DFT results

Calculations on rhombohedral rubidium dibromoiodide (R-3m) (at the lattice parameters of KIBr2) with r²SCAN yield a lowest optical phonon at the zone centre (negative if imaginary) of 61.05 cm⁻¹, a mean electronic relative permittivity of 2.873, a long-wavelength refractive index (mean over directions) of 1.695 and a birefringence (extraordinary less ordinary index) of 0.602.
With N12-SX, we obtain for SrCa2Sb2 (P-3m1) a computed band gap of 1.68 eV.
With SevenNet-l3i5 (machine-learned potential), we obtain for rhombohedral ordered TiPtGe0.5Si0.5 (R3m) an energy of formation of -0.93 eV/atom.
Calculations on Hg5SSe4 (R3m) with Stillinger-Weber (force field) yield a volume of 27.5 Å³/atom.